Calculations on orthorhombic NiBi in Cmcm with r²SCAN yield an unscreened plasma frequency of 5.68 eV, a Fermi velocity v$_F$ (rms) of 6.08 ×10⁵ m/s, a product of electrical resistivity ρ and carrier mean free path λ of 9.90 ×10⁻¹⁶ Ω m², a lowest Drude plasma frequency of 5.28 eV, a largest intraband plasma frequency of 6.29 eV and a ρλ along the most favorable axis of 8.45 ×10⁻¹⁶ Ω m².
Calculations on tetragonal Ca$_2$CuO$_2$Cl$_2$ in I4/mmm with r2SCAN+U yield a formation energy relative to the convex hull of 0.0 meV/atom and a density of 3.63 g/cc.
With r2SCAN shifted to the HSE06 gap, we obtain for monoclinic PmSmTb$_2$N$_4$ in P2/m (remark: 4f levels left out) a theoretical E$_{onset}$ − E$_g$ of 0.18 eV, an energy at which direct absorption first reaches 10 per micrometre of 0.99 eV, a direct absorption coefficient at 589 nm of 23 per μm and an ideal PCE at 0.5 μm absorber thickness (direct transitions only) of 19.8 %.
Calculations on monoclinic La$_2$NiPdO$_6$ in C2/m with r2SCAN+U yield a first-neighbor distance r(Pd–O) of 2.00 Å, a first-neighbor distance r(Ni–O) of 2.02 Å and a first-neighbor distance r(La–O) of 2.38 Å.
With HSE, we obtain for Ag3AlS3 in P21/c a theoretical band gap E$_g$ of 1.46 eV.
Calculations on orthorhombic SrY$_2$Se$_4$ in Cmcm with r2SCAN+rVV10 yield an average atomic basin volume of strontium from Bader analysis of 19.6 Å3, an average atomic basin volume of yttrium from Bader analysis of 15.1 Å3 and an average atomic basin volume of selenium from Bader analysis of 35.9 Å3.
With r²SCAN, we obtain for rhombohedral Sr$_2$Zn$_7$ in R$\bar{3}$m a G-modulus of 28.0 GPa, a modulus of elasticity of 71.8 GPa, a Poisson's ratio of 0.28, a density of 5.98 g/cc, a bulk modulus (K) of 55.0 GPa and a universal anisotropy factor A$_U$ of 0.22.
Calculations on ScHfGa2 in P4/mmm with r²SCAN yield a saturation magnetization of 0.065 T and a spin polarization ratio at the Fermi level of 26 %.